DFT results

The etch step (*Ge)(*GeH)2GeF + HCl(g) → (*GeH)2GeClF + *GeH (HCl breaking the Ge-Ge back bond) on Ge(110) with a monolayer of H (one on each outermost Ge atom) (simulation box with 1.36 nm² in-plane area) was studied in HSE06-D3(BJ)//r2SCAN+rVV10 (remark: not checked against measurements), where its energy change on adsorption of the intact reactant (negative if bound) equals -0.34 eV and its E$_{rxn}$ (product minus isolated reactants) equals -0.18 eV.
Within r2SCAN+rVV10, the reaction O-Cu(acac)* + H2O → O-Cu(OH)* + Hacac (co-reactant's ligand exchange; following O-H* + Cu(acac)2 → O-Cu(acac)* + Hacac; the grafted Cu is bonded to one O of the surface) on low-cristobalite SiO$_2$(101) with 4.9 single silanol groups per square nanometre (slab model with a 1.63 nm² lateral cell) (remark: not checked against measurements) is found to have an energy of adsorption before reaction, with negative values for bound states of -0.98 eV, a ΔE$_{rxn}$ from the separated reactants to the separated products of 1.01 eV, a ΔE$_{rxn}$ from the separated reactants to the adsorbed products, prior to desorption of 0.19 eV and an energy cost of desorbing the gaseous product from the surface of 0.82 eV.